Within G0W0@r2SCAN, Ga4GeSb2Te (#82) (start: r²SCAN, carriers: holes) is found to have a single-shot GW effective mass of holes in the lightest direction of 0.27 m_e, a G0W0 hole effective mass along the heaviest direction of 0.37 m_e, an assured m*_DOS,h (G₀W₀) of 0.27 m_e, a hole Fermi-surface complexity factor from one-shot GW of 0.9 and an assured hole Fermi-surface complexity factor Nv*K* at the G₀W₀ level of 0.9.
SnZr3O8 (#3) (start: r²SCAN, carriers: holes) was studied in G0W0@r2SCAN, where its single-shot GW effective mass of holes in the lightest direction equals 1.91 m_e, its G0W0 hole effective mass along the heaviest direction equals 6.03 m_e, its assured m*_DOS,h (G₀W₀) equals 4.64 m_e, its hole Fermi-surface complexity factor from one-shot GW equals 2.5 and its assured hole Fermi-surface complexity factor Nv*K* at the G₀W₀ level equals 2.1.